(11-22) twin grain boundary in WC-structured WC by r2SCAN (remark: not checked against measurements) → W_sep 4.94 J m⁻²
Σ5 (310)[001] symmetric tilt grain boundary in rock-salt ZrN by PBEsol (remark: not checked against measurements) → W_sep 2.12 J m⁻²
Σ59 [11-2](7-13) STGB in FCC Ag by PBEsol (remark: not checked against measurements) → W_sep 1.75 J m⁻²
the Σ3 (22-1)/(001)[1-10] asymmetric tilt grain boundary in bcc Nb by r2SCAN (remark: not checked against measurements) → W_sep 4.15 J m⁻²
the (120) twin boundary in C54 TiSi2, with a the shortest axis and c the longest by RPBE (remark: not checked against measurements; a lower structure may exist) → W_sep 2.42 J m⁻²
Σ43 (556)[1-10] symmetric tilt grain boundary in bcc Mo by RPBE (remark: not checked against measurements) → W_sep 3.80 J m⁻²
the (112)[1-10] symmetric tilt grain boundary in θ-CuAl2 by PBEsol (remark: not checked against measurements; a lower structure may exist) → W_sep 2.48 J m⁻²
the Σ7 (0001) twist grain boundary in hcp Zr by RPBE (remark: not checked against measurements) → W_sep 2.70 J m⁻²
twin boundary on the (413) plane in C11b MoSi2 by r2SCAN (remark: not checked against measurements) → W_sep 3.00 J m⁻²
Σ75 (7-51)[11-2] symmetric tilt grain boundary in fluorite CoSi2 by RPBE (remark: not checked against measurements; may include another fault beside the boundary; a lower structure may exist; may depend on the cell's size) → W_sep 2.23 J m⁻²
Σ31 (651)[-111] symmetric tilt grain boundary in bcc Fe by RPBE (remark: not checked against measurements; may depend on the cell's size) → W_sep 3.33 J m⁻²
Σ3 (552)/(112)[1-10] ATGB in CsCl-type IrAl by PBEsol (remark: not checked against measurements) → W_sep 3.61 J m⁻²